revPBE+D3(BJ) gives tetragonal Ba$_{8}$As$_{4}$OH$_{2}$ (I4/mmm, tetragonal) a calculated band gap of 0.7 eV. LDA gives orthorhombic intermetallic PbAl$_{2}$ (Immm, orthorhombic) a calculated band gap of 0.0 eV.